First-principles data

| Formula | Space group | Case | Theory | Remark | Result |
|---|---|---|---|---|---|
| GaN (gallium(III) nitride) | - | gallium-site calcium adjacent to gallium-site cadmium, net spin 1 μB at charge -1 and 0 μB at charge -2, in a metastable form at charge -2 | DD-r²SCAN | the pair isn't bound at some charges | E(−/2−) - E_VBM 1.63 eV; E_CBM - E(−/2−) 2.06 eV |
| 4H-SiC | P63mc | Cl on C's site next to a vacancy of Si, on the hexagonal site of C and the quasi-cubic site of Si, net spin 2 μB at charge +1 and 1 μB at charge 0 | hybrid DFT (HSE06) | the spin is unsure | E(+/0) - E_VBM 1.49 eV; E_CBM - E(+/0) 1.65 eV |
| HfZrO4 | Pc | Sb on Hf's site, net spin 1 μB at charge -2 and 0 μB at charge -3, in a metastable form at charge -2 | DD-r²SCAN | one charge is never the lowest (negative U); the same atoms are lower as another defect | E(2−/3−) - E_VBM 4.84 eV; E_CBM - E(2−/3−) 1.49 eV |
| alpha-aluminium oxide | - | oxygen-site arsenic, net spin 0 μB at charge +5 and 1 μB at charge +4 | HISS | it has rearranged away from the named sites; an unsure charge correction; this method missed its lab check | E(5+/4+) - E_VBM 2.72 eV; E_CBM - E(5+/4+) 6.72 eV |
| a-SiOₓ, x = 1.5, with a single Ir interstitial | - | mean over cells' lowest sites | DFT (r2SCAN) | not checked against measurements; the glass is a bond-switching model; inside a band | E(3+/2+) - E_VBM -1.04 eV; E(2+/+) - E_VBM -0.74 eV |
| Pb₂ZrTiO₆ (lead zirconate titanate 50/50) | R3m, #160 | zirconium-site rhenium | hybrid DFT (HSE06) | spin-orbit coupling matters here, and is left out; less sure for a partly filled d or f shell; the host's gap is unsure | E(3+/2+) - E_VBM 1.84 eV; E_CBM - E(3+/2+) 2.08 eV |
| Ga3AlP4 | P-43m | interstitial Zn, an ordered alloy | G0W0 from r²SCAN + r²SCAN relaxation energies | a lower state may be missing; the guest may have taken a host atom's site; not converged with the cell's size; not checked against measurements | E(2+/0) - E_VBM 1.39 eV |
| Al₇BN₈ | Cm, #8 | manganese at an interstitial site, an ordered alloy | DD-RSH-CAM | a lower state may be missing; less sure for a partly filled d or f shell; this method missed its lab check | E(3+/2+) - E_VBM 0.66 eV; E_CBM - E(3+/2+) 5.23 eV; E(2+/+) - E_VBM 3.24 eV; E_CBM - E(2+/+) 2.66 eV; E(+/−) - E_VBM 4.37 eV; E_CBM - E(+/−) 1.52 eV |
| monoclinic gallia | - | gallium-site rhodium, on the Ga site with 6 O neighbours at a mean 2.00 Å, net spin 1 μB at charge +1 and 0 μB at charge 0 | DD-r²SCAN | - | E(+/0) - E_VBM 2.08 eV; E_CBM - E(+/0) 3.46 eV |
| zircon (ZrSiO₄) | - | silicon-site sodium | G0W0 from r²SCAN + r²SCAN relaxation energies | the host's gap may be too narrow; the carriers probably lie mostly on the host's atoms; not converged with the cell's size; not checked against measurements | E(2+/+) - E_VBM 1.11 eV; E(+/0) - E_VBM 2.21 eV |
| Si (elemental silicon) | - | gold on a lattice site adjacent to oxygen at an interstitial site, net spin 0 μB at charge +1 and 1 μB at charge 0 | hybrid DFT (HSE06) | - | E(+/0) - E_VBM 0.28 eV; E_CBM - E(+/0) 0.86 eV |
| hafnon (hafnium orthosilicate) | - | hafnium-site manganese, net spin 3 μB at charge 0 and 4 μB at charge -1 | DFT (r2SCAN) | this method missed its lab check | E(0/−) - E_VBM 1.10 eV; E_CBM - E(0/−) 4.89 eV |
| rhombohedral perovskite lanthanum aluminum oxide | - | aluminum-site vanadium, in its lowest form at each charge | DFT (r2SCAN) | not checked against measurements | E(+/0) - E_VBM 2.29 eV |
| monoclinic zirconium oxide | - | zirconium-site arsenic, net spin 1 μB at charge 0 and 0 μB at charge -1 | DD-r²SCAN | one charge is never the lowest (negative U) | E(0/−) - E_VBM 2.20 eV; E_CBM - E(0/−) 3.81 eV |
| As₂Se₃ (arsenic(III) selenide) | C2/m, #12 | arsenic-site rhenium, on the 4i site with 6 Se neighbours at a mean 2.68 Å | hybrid DFT (HSE06) | spin-orbit coupling matters here, and is left out; less sure for a partly filled d or f shell; this method missed its lab check | E(+/−) - E_VBM 0.85 eV; E_CBM - E(+/−) 0.17 eV |
| Mo-site As in free-standing 2H-MoS₂ single layer | - | - | rev-vdW-DF2 | such values missed their lab check | E(+/0) - E_VBM 0.00 eV; E_CBM - E(+/0) 1.72 eV; (+1/0) transition level referenced to vacuum -6.16 eV; E(0/−) - E_VBM 0.86 eV; E_CBM - E(0/−) 0.87 eV; (0/-1) transition level referenced to vacuum -5.30 eV |